## second transition state in the aqueous cleavage of the Ge-Ge bond of Ge(OH)F2-GeH3 (a cluster model of germanium) by F⁻, 3 further explicit waters, etchant at 1 mol/L, associative path; at this point: Ge-Ge breaks
ωB97M-V/SMD//B3LYP-D4 results
Wiberg bond index (WBI) for the Ge-Ge bond to the departing group: 0.09
intrinsic atomic orbital partial charge on the central germanium atom: 1.84 e
IAO partial charge of the leaving germanium atom: -0.35 e

## a-GaZnO (Ga:Zn = 5:1), O atom (bonded to 3 Ga at 1.87 to 1.92 Å) (the higher in coupling of 2 such), defect-free, quenched sample 5
r²SCAN results
remark: such values missed their lab check; a learned potential made the glass
C_Q(¹⁷O): 5.26 MHz
asymmetry ηQ of the quadrupole coupling tensor: 0.49